Calculated properties

We ran GGA-PBEsol on the (100) facet of VO₂(R) (film 6.8 angstroms in thickness) and found that its specific surface energy is 0.78 J/m².
We ran GGA-PBEsol on CsKPtTe₂ [#44] and found that its bulk modulus K is 24 GPa.
When a slab cut parallel to the (010) plane of La₂OS₂ (≈8-Å-thick layer with the outermost S substituted by Se, indices in the ordered crystal's lattice basis) is calculated with GGA-PBEsol, the EA is 3.22 eV.
We ran r²SCAN on Sc₃IrO [#167] and found that its cell volume per atom is 16.1 Å3/atom.
We ran AM05 on Y₃CuSnSeS₆ [#173] (dopants on mutually distant sites) (remark: doubtful: it includes the strain energy of another functional's geometry) and found that its pair association energy (negative favors association) is -0.049 eV.
When a cadmium substitutional on copper in infinite-layer CaCuO₂ (1 of 8 replaced) is calculated with DFT-LDA (remark: doubtful: it includes the strain energy of another functional's geometry), the substitution energy E_sub is 0.29 eV.
We ran evGW0@r2SCAN on a sheet of Hf2S3Se [Pm] (1 layer) and found that its theoretical Eg^dir is 2.749 eV.
When ordered Sb₂Se₁.₂₅S₀.₂₅Te₁.₅ [#8] is calculated with HSE06+D3(BJ), the theoretical bandgap energy is 0.50 eV.
We ran PET-OMat-S (machine-learned potential) on a (10-10)-oriented Ta₂PtAl₃ surface [#194] (film 4.5 angstroms in thickness) and found that its specific surface energy is 1.84 J/m².
When a nickel substitutional on cobalt in TaCo₃ [#194] (1 of 18 replaced) is calculated with HSE (remark: doubtful: it includes the strain energy of another functional's geometry), the substitution energy E_sub is -0.67 eV.
When a (11-20)-oriented Ta₄CN₃ surface [#187] (film 7.4 angstroms in thickness) is calculated with vdW-DF2 (remark: doubtful: it includes the strain energy of another functional's geometry), the specific surface energy is 2.61 J/m².
When the neutral oxygen vacancy (site 3 of 5) in Fe₉O₁₀ [#2] (38-atom supercell) is calculated with r²SCAN (remark: not the ground state), the average displacement of first-nearest-neighbor atoms away from the defect site is -0.249 Å and the maximum host-atom displacement is 0.409 Å.
When Ag₃VF₈ [#21] is calculated with v2-sregTM, the density of states within about 0.4 eV of the Fermi energy is 0.550 states/eV per atom.
When neutral iridium on the zinc site in Y₂Ir₃Zn [#166] (24-atom supercell) is calculated with r²SCAN, the density of states within about 0.4 eV of the Fermi energy is 0.633 states/eV per atom.
When Y₄PdCu₂Zn [#166] is calculated with HSE, the density of states within about 0.2 eV of the Fermi energy is 0.467 states/eV per atom.
We ran HISS on a (110)-oriented Mg₃BN₃ surface [#123] (film 6.5 angstroms in thickness) and found that its EA is 2.59 eV.
When a mercury substitutional on copper in BaCu₂GeSe₄ [#152] (1 of 6 replaced) is calculated with GGA-PBEsol, the substitution energy E_sub is 0.71 eV.
When a sheet of Pt3TiTeSe7 [Cm] (1 layer) is calculated with optB88-vdW (remark: doubtful), the ionisation energy is 5.52 eV.
When the (100) surface of CrRu3 [Imm2] (4.0 Å film) is calculated with r²SCAN (remark: doubtful: a missing or small moment may come from starting with too little spin, or none), the slab thickness between the outermost nuclei is 2.492 Å and the closest atom–atom distance is 2.042 Å.
We ran RS-DDH on the neutral potassium vacancy (next to 6 I) in K₅AuI₄ [#139] (30-atom supercell) (remark: doubtful) and found that its net μ_spin per cell is 0.500 μ_B and its maximum local spin moment is 0.366 μ_B.
When a neutral Ca-on-La antisite in CaLa2Zn [Immm] (36-atom cell) is calculated with HISS, the density of states within about 0.4 eV of the Fermi energy is 0.744 states/eV per atom.
We ran SCAN+rVV10 on a tungsten substitutional on silicon (site 1 of 5) in SiC [#156] (1 of 20 replaced) and found that its net μ_spin per cell is 1.937 μ_B and its maximum local spin moment is 1.266 μ_B.
When a (11-20)-oriented PdPtGe surface [#156] (film 8.1 angstroms in thickness) is calculated with DFT-LDA (remark: doubtful: it includes the strain energy of another functional's geometry), the specific surface energy is 1.80 J/m².
When SrMgZn [#129] is calculated with HSE, the density of states within about 0.2 eV of the Fermi energy is 0.571 states/eV per atom.
When a palladium substitutional on aluminum in Ti₃AlC [#166] (1 of 7 replaced) is calculated with r²SCAN, the density of states within about 0.4 eV of the Fermi energy is 0.622 states/eV per atom.
When a (100)-oriented YCo₂Ge₂ surface [#139] (film 3.9 angstroms in thickness) is calculated with PBEsol+DMFT, the largest long-lived d-shell local moment in the paramagnetic state is 0.317 μ_B, the highest instantaneous on-site magnetic moment of the d electrons is 1.427 μ_B and the quasiparticle mass enhancement is 1.441.
When Rb₂ZnTe₂ [#72] is calculated with DD-RSH-CAM, the theoretical widest band gap in the vicinity of the Fermi level is 3.591 eV and the theoretical gap between the highest occupied and lowest unoccupied levels is 3.591 eV.
We ran PET-OMat-S (machine-learned potential) on VW₂ [#139] and found that its E_f is -0.09 eV/atom.
When ordered SrNiSn₀.₅Si₁.₂₅Ge₀.₂₅ [#8] is calculated with HSE, the density of states within about 0.4 eV of the Fermi energy is 0.338 states/eV per atom.
When a neutral H vacancy in Na2HOBr [P21/m] (30-atom cell, from the pure elements) is calculated with WC (remark: doubtful: it includes the strain energy of another functional's geometry), the energy of formation is 3.10 eV.
We ran r²SCAN on Rh₁₄CuAl [#123] and found that its density of states within about 0.4 eV of the Fermi energy is 1.242 states/eV per atom.
We ran PET-OMat-S (machine-learned potential) on MgPbGeSnSe₄ [#74] and found that its cell volume per atom is 25.8 Å3/atom.